DFT results

- CdZnMg₂S₃Se [No. 123]: PET-OMat-S (machine-learned potential) (remark: doubtful: the cell and its end members may not have kept one structure) mixing energy relative to Mg₂Cd₂S₃Se and Mg₂Zn₂S₃Se in the P4/mmm structure 21.59 meV per atom